DFT results

[r2SCAN+rVV10 shifted to the HSE06 gap] Na2UO2Cl4 in C2/m: refractive index n at 20° from [100] (λ = 589 nm) = 1.60, refractive index nb at 589 nm = 1.63, refractive index (589 nm, 36° from c) = 1.66